Calculated properties

When monoclinic La4AlSiNO8 in P21/c, monoclinic is calculated with r2SCANh, the calculated min. direct gap is 4.958 eV.
When cubic TiIrCuIn in F-43m, cubic is calculated with optPBE-vdW, the B_0 is 155 GPa.
When monoclinic Hf3Zr2N4 in C2/m, monoclinic is calculated with PET-OMAD-S (machine-learned potential), the average volume per atom is 13 Å³ per atom.
When CrRh2Se4 in C2/m (spins 120° spiral) is calculated with GGA-PBEsol, the mean NN distance is 2.469 Å.
We ran WC on Nb4Mn4Ni4Al3Ga in P-43m and found that its electronic DOS in a window of about ±0.4 eV centered on the Fermi energy is 0.845 states/eV per atom.
We ran PET-OMat-S (machine-learned potential) on SrFeCr2O8 in P-3m1 (remark: without LO-TO splitting) and found that its highest-frequency Γ mode without LO–TO splitting is 957 cm^-1.
When hexagonal Ni7Sb in P-6m2, hexagonal is calculated with SevenNet-0 (machine-learned potential), the modulus of rigidity (Hill average) is 54.18 GPa, the Hill Young's modulus E_H is 149.2 GPa, the C11 is 279.7 GPa, the C12 is 179.8 GPa, the C13 is 148.8 GPa and the C33 is 312.6 GPa.
When triclinic YGaI2Cl2 in P-1, triclinic (ε_biax = -2% in the (001) plane) is calculated with r²SCAN, the harmonic average of the effective mass of holes over crystal directions is 0.734 m0.